Calculated properties

Task: estimate the DFT (PBEsol) result for Co2NiPt (Amm2) ((100) biaxial strain, ε = -4.5%).
Answer: unit-cell edge length a 4.233 angstrom, cell parameter along the b axis 4.915 angstrom, lattice constant c 8.459 angstrom, theoretical density 14.02 g cm⁻³, avg. NN distance r_NN 2.399 angstrom and shortest bond length from Ni to its first coordination sphere 2.395 angstrom

Q: What does DFT (PBEsol) give for Ga3PBi2 (P4/mmm)?
A: The bulk modulus B_0 is 57 GPa.

Q: What does MACE-MPA-0 (machine-learned potential) give for CoHf5Mn4 (P4/mmm)?
A: The shear modulus (VRH average) is 78.31 GPa, the Hill Young's modulus E_H is 196.3 GPa, the elastic constant C11 is 254.0 GPa, the elastic constant C12 is 78.40 GPa, the elastic constant C13 is 73.71 GPa and the elastic constant C33 is 236.3 GPa.

Task: estimate the MACE-MPA-0 (machine-learned potential) result for As3B6InSb4 (R3m).
Answer: elastic constant C44 6.64 GPa and polycrystalline Poisson's ratio ν (Hill average) 0.359

Task: estimate the DFT (PBEsol) result for BaCaTi2O6 (Pmm2) (on the lattice of BaSrTi2O6).
Answer: calculated band gap E_g 2.15 eV

Q: What does MACE-MPA-0 (machine-learned potential) give for AgCa2S4Sb (Cmmm)?
A: The total energy with respect to the P2/m-ordered phase is -82.05 meV/atom.

Q: What does DFT (PBEsol) give for Ir5Ni (Amm2) (at 8 GPa)?
A: The mean density of states in a window of roughly ±0.2 eV centred on E_F is 1.291 states/eV per atom.

Q: What does hybrid DFT (HSE06) give for K4F3Br (Pmmm)?
A: The average volume per atom is 24.4 Å³/atom.

Q: What does r2SCAN+SOC give for C2I4O2Pt2 (C2/c) ((010) biaxial strain, ε = +0.8%)?
A: The calculated band gap E_g is 1.74 eV.

Task: estimate the DFT (PBEsol) result for In3Te4 (C2/m).
Answer: average volume per atom 31.0 Å³/atom

Task: estimate the DFT (PBEsol) result for Ir3Ru3V2 (R-3m) (sheared by +1.8% between the [0001] and [11-20] axes).
Answer: mean density of states in a window of roughly ±0.2 eV centred on E_F 0.771 states/eV per atom, strain energy 2.262 meV/atom and shearing stress (τ) 2.971 GPa

Q: What does DFT (PBEsol) give for GeNiSn2Sr (I4mm)?
A: The elastic constant C33 is 118.5 GPa, the elastic constant C44 is 36.92 GPa, the polycrystalline Poisson's ratio ν (Hill average) is 0.286, the longitudinal wave velocity of the polycrystalline aggregate is 4.159 km s⁻¹, the v_t (polycrystal) is 2.277 km s⁻¹ and the elastic Debye temperature θ_D is 269.4 K.

Task: estimate the PBEsol+SOC result for MoSe2Te2Zr (P2/m).
Answer: mean density of states in a window of roughly ±0.2 eV centred on E_F 0.700 states/eV per atom and maximum local spin moment 0.000 Bohr magnetons

Q: What does DFT (PBEsol) give for FeRuZn6 (Cmcm) (sheared by +1.5% between the [010] and [001] axes)?
A: The net spin moment is 0.00 Bohr magnetons per atom.

Task: estimate the DFT (LDA) result for C6H8B2O4 (P-1) ((010) biaxial strain, ε = -1.2%).
Answer: average electron effective mass 1.82 m₀

Q: What does r2SCAN+rVV10 give for SiO2 (C2/m)?
A: The average electron effective mass is 0.67 m₀.
Measurements on SiO2 (amorphous) find an electron mass of 0.5 m_e (film, tunnelling effective mass, thermally grown thin oxide, Fowler-Nordheim tunnelling).